With transition-state theory with Eckart tunneling on PBE0-D3(BJ)//ωB97X-D3(BJ), we obtain for the gas-phase formation of CH3Si(CH3)2SiH3 and CH4 from Si(CH3)4 and SiH4 by silylation (remark: not checked against measurements) a log10 of the high-pressure-limit rate constant (cm³ molecule⁻¹ s⁻¹) at 100 °C of -54.3, a log10 of the high-pressure-limit rate constant (cm³ molecule⁻¹ s⁻¹) at 200 °C of -45.4, a log10 of the high-pressure-limit rate constant (cm³ molecule⁻¹ s⁻¹) at 300 °C of -39.6 and a log10 of the high-pressure-limit rate constant (cm³ molecule⁻¹ s⁻¹) at 400 °C of -35.4. With DD-r2SCAN, we obtain for a native Ge interstitial (Ge_i) in Ge-I (net magnetization 0 μB (q = +2), 1 μB (q = +1)) (remark: one charge is never the lowest (negative U); such values missed their lab check) a reorganisation energy λ for q = +2, starting at the q = +1 equilibrium geometry of 0.99 eV. Calculations on Cu on Zn's site next to a vacancy of Zn in wurtzite ZnO [P63mc] (charge -2, spin 1/2, about Cs symmetry, nucleus: Cu with 4 O at 1.82 to 2.08 Å, part of the defect and with the most spin) with r2SCAN on HSE06 geometries (remark: transition-metal guests' couplings missed their lab check; much of the isotropic part may be the PAW potential's error; the orbital term is left out, and may be large) yield a Fermi contact contribution to the ⁶³Cu hyperfine coupling of 68.5 MHz. With HSE06 ΔSCF on r2SCAN+rVV10 geometries, we obtain for a surface Al atom (bonded to 3 N, and to Cl of the adsorbate; 1.7 Å below the adsorbate-free surface's top heavy atom) beside reacted AlCl3 (split into AlCl2 (on Al and F) and Cl (on Al)) on (0001)-oriented AlN with three-quarters of a monolayer of fluorine atoms, referenced to the topmost aluminum layer (adsorbed at an areal density of 1.00/nm²) (remark: its lab check passed, but had no case like this; the slab has an unscreened polarization field; the slab's own field lowers the top's lines by roughly 0.55 eV against the substrate's; other products may be lower) an Al 2p3/2 binding energy shift relative to the substrate peak of -0.15 eV. With HSE06, we obtain for the N-for-O substitution in amorphous Ga-Zn oxide with 2 Ga to every 1 Zn (O site, pre-defect bonds to Ga of 1.85/1.90/1.90 Å, E_F = E_C, vs. ½N2 and ½O2) (remark: a learned potential made the glass; not checked against measurements, and a related check on crystals missed; one site in one model) an E^f (q = +1) of 5.73 eV and an E^f (q = -1) of 2.65 eV. With r2SCAN+rVV10, we obtain for the initially clean, siloxane-terminated α-quartz SiO2(0001) surface after adsorption of 1.4 HBr molecules per nm² (1.44 nm² surface cell) (remark: a rebuilt layer, which a real surface needn't reach) a ⟨q_Bader⟩, added Br, CN_Si = 1 of -0.72 e and a r(Br-Si), average bond length for added Br atoms bonded to 1 Si of 2.175 Å. With collision-limit rate theory on CCSD(T)//ωB97X-D3(BJ), we obtain for the gas-phase insertion HfI4 + SiCl2 → Hf(SiCl2I)I3 (remark: the same calculation in ωB97M-V missed its lab check on rates; no saddle was found, and the real rate may be far lower; may be far slower at low pressure; the bond is only partly broken in the product) a log10 of an upper bound on the high-pressure-limit rate coefficient in cm³ molecule⁻¹ s⁻¹ at 100 °C of -9.6, a log10 of an upper bound on the high-pressure-limit rate coefficient in cm³ molecule⁻¹ s⁻¹ at 200 °C of -9.6, a log10 of an upper bound on the high-pressure-limit rate coefficient in cm³ molecule⁻¹ s⁻¹ at 300 °C of -9.7 and a log10 of an upper bound on the high-pressure-limit rate coefficient in cm³ molecule⁻¹ s⁻¹ at 400 °C of -10.0. Calculations on the first-order saddle point on the gas-phase protolysis pathway from SiH2Cl2 + CH3CH(CH3)OH to SiHCl2OCH(CH3)2 + H2 (on the singlet potential energy surface) with ωB97X-D3(BJ) yield a forming H–H bond length of 1.14 Å and a Mayer bond index of the incipient H–H bond of 0.35.